Simulation summary

| Crystal | System | Method | Remark | Result |
|---|---|---|---|---|
| isolated slab with 3 metal-atom layers built from bulk ferroelectric Pca21 Hf$_{0.5}$Zr$_{0.5}$O$_{2}$ in the (111) orientation | spontaneous polarization along c, Hf and Zr on alternating atomic planes, 1 × 2 lateral cell, positive face gains and negative face loses 1 O²⁻ per 91 Å² | PBEsol on r2SCAN+rVV10 geometries | not checked against measurements | surface energy γ (mean of both faces) 1.26 J/m²; energy measured from that of the bulk P21/c monoclinic structure 649.2 meV per cation; relative energy of the parent bulk polymorph, referenced to bulk monoclinic P21/c 55.2 meV per cation; energy change relative to the bare film per pair of surface charges added (negative = favorable) -0.290 eV; vacuum level of the positively polarized surface relative to the negatively polarized surface 0.14 eV |
| AlMe2(OiPr) adsorbed on β-Si3N4(0001) with 6.0 OH and 6.0 NH per nm² | non-dissociative adsorption, θ = 0.67 nm⁻² | r2SCAN+rVV10 | the surface is metastable, as it has a lower form | deformation energy of the substrate 0.72 eV; adsorbate deformation energy 0.75 eV; E$_{int}$ between the deformed adsorbate and surface -3.19 eV; ΔE$_{c}$,nl on adsorption (nonlocal dispersion term) -0.47 eV |
| zircon-type hafnium silicate | B substituting for Si | DD-RSH-CAM | a charge may not be stable; this method missed its lab check | (+3/+2) triple donor level above the valence band 0.30 eV; (+3/+2) triple donor level below the conduction band 8.56 eV |
| fragmentation of gaseous SiH$_{2}$(OH)$_{2}$ into SiH$_{2}$(OH) and OH⁻ upon electron capture | - | CCSD(T)//ωB97X-D3(BJ) | not checked against measurements | E$_{th}$ (thermochemical, 0 K) 3.85 eV |